Formula; Symmetry; Case; Functional; Remark; Result
calcium lead tin telluride (CaPb₂SnTe₄); P4/mmm, #123; -1.2% (001) biaxial strain; PBEsol; -; "strain energy Es 3.898 meV per atom; mean in-plane stress σ∥ (positive = tensile) -1.656 GPa"
cubic KTO; -; uniaxially strained by +2.4% along [001]; SevenNet-l3i5 (machine-learned potential); -; "strain energy Es 8.446 meV per atom; σ (uniaxial, tension positive) 8.340 GPa"
ordered Cd₀.₄Hg₀.₆Te; R3m, #160; -3% biaxial (0001) strain at constant perpendicular cell length; Stillinger-Weber (force field); -; "strain energy Es 19.48 meV per atom; mean in-plane stress σ∥ (positive = tensile) -3.253 GPa"
IrPtSn₄ intermetallic; P4/mmm, #123; +0.8% (001) biaxial strain; LDA; -; "strain energy Es 1.294 meV per atom; mean in-plane stress σ∥ (positive = tensile) 1.360 GPa"
Br₂ILa; Cmc2₁, #36; +2% axial strain along [100] at fixed cross-section; r²SCAN+D3(BJ); -; "strain energy Es 2.411 meV per atom; σ (uniaxial, tension positive) 1.097 GPa"
quartz-type germania; -; uniaxially strained by +0.8% along [1-100]; PBEsol; -; "strain energy Es 0.121 meV per atom; σ (uniaxial, tension positive) 0.357 GPa"
WC-type niobium mononitride; -; uniaxially strained by -2% along [11-20]; PET-OMat-S (machine-learned potential); -; "strain energy Es 7.198 meV per atom; σ (uniaxial, tension positive) -10.57 GPa"
monoclinic gallium(III) oxide; -; -4.5% biaxial (001) strain at constant perpendicular cell length; PBEsol; -; "strain energy Es 55.99 meV per atom; mean in-plane stress σ∥ (positive = tensile) -19.42 GPa"
WPd₂Ag intermetallic; P4/mmm, #123; -0.75% (001) biaxial strain; EAM (force field); -; "strain energy Es 0.713 meV per atom; mean in-plane stress σ∥ (positive = tensile) -0.962 GPa"
chalcopyrite ZnSnN2; I-42d; +0.5% biaxial strain in the (001) plane; PET-MAD-S 1.6 (machine-learned potential); -; "strain energy Es 0.338 meV per atom; mean in-plane stress σ∥ (positive = tensile) 0.798 GPa"
Hg₄Se₂Te₅Zn₃; R3m, #160; +1.6% (11-20) biaxial strain; HSE06; -; "strain energy Es 4.158 meV per atom; mean in-plane stress σ∥ (positive = tensile) 1.325 GPa"
CsAgPo; P4/nmm; +2% biaxial strain in the (001) plane; r²SCAN; -; "strain energy Es 2.599 meV per atom; mean in-plane stress σ∥ (positive = tensile) 0.558 GPa"
zinc telluride; F-43m, #216; uniaxially strained by -1.2% along [001]; PBEsol; -; "strain energy Es 0.660 meV per atom; σ (uniaxial, tension positive) -0.502 GPa"
SSe₂Y₂; Immm, #71; +1.5% (100) biaxial strain; r²SCAN; -; "strain energy Es 4.517 meV per atom; mean in-plane stress σ∥ (positive = tensile) 1.728 GPa"
sodium lithium calcium phosphide (Na₂Li₂CaP₂); R-3m, #166; uniaxially strained by -1.6% along [1-100]; PET-OMAD-S+D3(BJ) (machine-learned potential); -; "strain energy Es 1.337 meV per atom; σ (uniaxial, tension positive) -1.521 GPa"
B₂PSb; R3m, #160; +1.5% (11-20) biaxial strain; PBEsol; -; "strain energy Es 6.385 meV per atom; mean in-plane stress σ∥ (positive = tensile) 4.644 GPa"
AsGa₄In₃P₆; R3m, #160; -1.5% (0001) biaxial strain; PBEsol; -; "strain energy Es 5.127 meV per atom; mean in-plane stress σ∥ (positive = tensile) -2.466 GPa"
wurtzite gallium(III) nitride; -; +2.4% axial strain along [1-100] at fixed cross-section; PBEsol; -; "strain energy Es 6.710 meV per atom; σ (uniaxial, tension positive) 7.918 GPa"
gahnite (zinc aluminate); -; -3% (110) biaxial strain; r²SCAN; -; "strain energy Es 23.18 meV per atom; mean in-plane stress σ∥ (positive = tensile) -13.38 GPa"
GaAl5PAs5; P3m1; +1.2% biaxial strain in the (0001) plane; r²SCAN; -; "strain energy Es 3.580 meV per atom; mean in-plane stress σ∥ (positive = tensile) 2.087 GPa"
monoclinic Ba₂BiO₆Ta; -; uniaxially strained by +2% along [001]; PET-OMat-S (machine-learned potential); -; "strain energy Es 3.058 meV per atom; σ (uniaxial, tension positive) 3.035 GPa"
ordered Ga₀.₅Al₀.₅P; P-4m2, #115; -0.5% (001) biaxial strain; TPSS; -; "strain energy Es 0.548 meV per atom; mean in-plane stress σ∥ (positive = tensile) -0.695 GPa"
silver cadmium indium sulfide (AgCd₂InS₄); I-42m, #121; -4.5% biaxial (001) strain at constant perpendicular cell length; LDA; -; "strain energy Es 46.60 meV per atom; mean in-plane stress σ∥ (positive = tensile) -7.679 GPa"
As₂BiGa₄P; I-4, #82; +1.6% (110) biaxial strain; vdW-DF2; -; "strain energy Es 3.810 meV per atom; mean in-plane stress σ∥ (positive = tensile) 1.389 GPa"
yttrium gallium fluoride (YGaF₆); Fm-3m, #225; -2% (001) biaxial strain; PET-MAD-S 1.6+D3(BJ) (machine-learned potential); -; "strain energy Es 11.65 meV per atom; mean in-plane stress σ∥ (positive = tensile) -5.882 GPa"
ordered Sc₀.₅In₀.₂₅Al₀.₂₅N; R-3m, #166; uniaxially strained by +2% along [0001]; LDA; -; "strain energy Es 5.042 meV per atom; σ (uniaxial, tension positive) 7.962 GPa"
WSe3; Pm-3m; +2.4% biaxial strain in the (001) plane, other dimensions held; PBEsol; doubtful; strain energy Es 18.42 meV per atom
ordered GeS₀.₅Te₀.₅; Cm, #8; -1% (001) biaxial strain; PET-MAD-S 1.6 (machine-learned potential); doubtful: it relaxed to a cell whose proportions differ from the given one's by over 8%; "strain energy Es 0.814 meV per atom; mean in-plane stress σ∥ (positive = tensile) -0.536 GPa"
zinc-blende ZnO; -; -0.8% (110) biaxial strain; r²SCAN; -; "strain energy Es 1.088 meV per atom; mean in-plane stress σ∥ (positive = tensile) -1.808 GPa"
O₆SSrZr; P312, #149; shear strain of +3.6% between the [11-20] and [0001] directions; r²SCAN+D3(BJ)-ATM; -; "strain energy Es 2.171 meV per atom; shear stress 1.454 GPa"
lithium peroxide; P-6m2, #187; shear strain of +1.5% between the [0001] and [11-20] directions; r²SCAN; -; "strain energy Es 0.068 meV per atom; shear stress 0.129 GPa"
HgIn₄SSb₄; R3m, #160; uniaxially strained by -1% along [1-100]; HSE06; -; "strain energy Es 0.710 meV per atom; σ (uniaxial, tension positive) -0.664 GPa"